* monoclinic HfO2 (P21/c), Os on Hf's site, net spin 0 μB at charge -2 and 1 μB at charge -3: HISS (remark: a lower electronic state was found; one charge is never the lowest (negative U); one vibration describes it poorly; the host also self-traps holes; such values missed their lab check) PL band width W(0 K) for hole capture by the -3 state 0.39 eV